DFT results

formula	space group	case	method	remark	result
ordered Mg0.2Cd0.2Hg0.6S	R3m	-1.5% biaxial strain in the (10-10) plane	BEEF-vdW	-	calculated Eg (direct) 0.230 eV
GaAl3N3As	P3m1	-1.6% biaxial strain in the (0001) plane	DFT (PBEsol)	-	lowest zone-centre optic mode frequency (negative when imaginary) 54.36 cm-1
MoAs	P-6m2	-	HSE06 hybrid DFT	-	calculated VBM–CBM gap 0.00 eV
BaTl2As2	R-3m	-	DFT-LDA	doubtful: it includes the strain energy of another functional's geometry	E_f -0.42 eV atom⁻¹
anti-rutile Ti2N	-	-3% biaxial strain in the (110) plane, other dimensions held	MACE-MPA-0 (machine-learned potential)	without LO-TO splitting	ω_max(Γ) 650 cm-1
SnGeSiO6	P312	-	N12	-	calculated Eg (direct) 2.481 eV
ordered Sn0.25Ge0.125Si0.625	Cmm2	-	HSE03	-	calculated Eg (direct) 0.576 eV
W3PN2	R32	-	HSE06 hybrid DFT	doubtful: it includes the strain energy of another functional's geometry	formation energy referenced to the P-6m2 phases of WN and WP 278.9 meV atom⁻¹